Calculated properties

| formula | symmetry | case | method | calculated band gap [eV] |
|---|---|---|---|---|
| Ga2Mg2Se5 | P-3m1, no. 164 | - | HSE06+D3(BJ) | 1.5 |
| GeSi2 | I41/amd, no. 141 | +2% uniaxial strain along [100] | GLLB-SC | 0.6 |